Crystal & Space group & Theory & Shear modulus [GPa] & Young's modulus [GPa] \\
\hline
Er3B5O12 & Pmna & DFT-r2SCAN & 123 & 309 \\
TiCuO$_3$ & P$\bar{1}$ & r²SCAN+U & 69 & 179 \\